Calculated properties

crystal & space group & theory & bare conduction-electron plasma energy E$_p$ [eV] & minimum principal-axis bare plasma energy ħω_p,min [eV] & localised surface plasmon Q factor (−ε$_1$/ε$_2$) for 633 nm light & solar absorptance α$_s$ (opaque) [%] & VLT (10 nm film) [%] & spectral width of the hyperbolic regime [eV] \\
\hline
SnInAu$_6$ & P4/mmm, tetragonal & r2SCAN & 6.56 & 6.05 & 1.7 & 22 & 34 & 0.00 \\